We ran r2SCAN+rVV10 on MgO(100) grown on Ir(100) (remark: this method missed its lab check) and found that its film's static dielectric constant along the surface normal is 9.78.
When trigonal SiO2(10-10) grown on Ru(0001) is calculated with r2SCAN+rVV10 (remark: this method missed its lab check), the film's static dielectric constant along the surface normal is 4.60.
When tetragonal HfO2(001) grown on WN(10-12), which rearranged is calculated with r2SCAN+rVV10 (remark: this method missed its lab check), the film's static dielectric constant along the surface normal is 16.3.
We ran r2SCAN+rVV10 on cubic C(100) grown on tetragonal MoO2(001) (remark: this method missed its lab check) and found that its film's static dielectric constant along the surface normal is 5.80.